r2SCAN+U predicts that the (121) face of monoclinic La3VO5(OH)3 (P21/m) (terminated by H (out of VO2H), with O (out of O2H), OH (out of O2H), 4 O, VO2 (out of VO2H) and 3 La beneath) has a surface energy of 0.65 J/m².
DD-RSH-CAM gives an oxygen vacancy (V_O) in rhombohedral ScInO3 (R-3) (remark: further charges may be stable) a transition level above valence band (+2/+1) of 3.58 eV, a transition level below conduction band (+2/+1) of 2.34 eV, a transition level above valence band (+1/0) of 3.70 eV and a transition level below conduction band (+1/0) of 2.23 eV.
HSE06 gives the (100) surface of BaFe2Se3 (Pm) (ending in Se over Ba, from the bulk band edges) an electron affinity of 3.65 eV.
r2SCAN with HSE06 band edges predicts that Ta vacancy in Sr2GaTaO6 (I4/m) (in the growth that favours it most) has a formation energy with Fermi level at valence band top (charge -4) of 13.95 eV and a formation energy with Fermi level at valence band top (charge -5) of 15.93 eV.
r2SCAN with HSE06 band edges gives a boron vacancy (V_B) in rhombohedral ScIn(BO3)2 (R-3) a transition level above valence band (-2/-3) of 3.19 eV and a transition level below conduction band (-2/-3) of 2.78 eV.
r2SCAN+rVV10 predicts that the (016) face of triclinic CuPt2F12 (P-1) (terminated by 2 F (out of CuPt2F12), with PtF4 (out of CuPt2F12), CuPtF8 (out of CuPt2F12), CuPt2F10 (out of CuPt2F12) and CuPt2F12 beneath) (remark: The work function lies outside the usual range, so it may be wrong) has a work function of 9.25 eV.
r2SCAN with HSE06 band edges predicts that a tin vacancy (V_Sn) in triclinic Ca2TiSnSi2O10 (P-1) has a transition level above valence band (-3/-4) of 2.59 eV and a transition level below conduction band (-3/-4) of 2.46 eV.
r2SCAN with HSE06 band edges gives Si on P's site in BaSi7P10 (P1) (site 1a at 0.92 0.64 0.17, in the growth that favours it most) (remark: further charges may be stable) a formation energy with Fermi level in mid gap of 0.91 eV.
r2SCAN+rVV10 gives the (100) surface of MoO2(NO3)2 (P21/c) (ending in O over ON) a surface energy of 0.10 J/m².
r2SCAN gives a random alloy of YMgZn0.762Al0.238 (P-62m) a mean nearest neighbour distances (Y–Zn) of 3.09 Å, a mean nearest neighbour distances (Y–Al) of 3.13 Å, a mean nearest neighbour distances (Mg–Zn) of 2.85 Å and a mean nearest neighbour distances (Mg–Al) of 2.85 Å.
r2SCAN predicts that the (101) face of tetragonal Rh2MnSb (terminated by half a layer of Mn, with Rh beneath) has a tensile surface stress averaged over directions of 1.0 N/m.
r2SCAN predicts that the (110) face of cubic Laves phase MgCu2 (MgCu-terminated, with Cu beneath and, on the other side, Cu-terminated, with MgCu beneath) has a mean surface energy of 1.43 J/m² and a mean tensile surface stress averaged over directions of 0.8 N/m.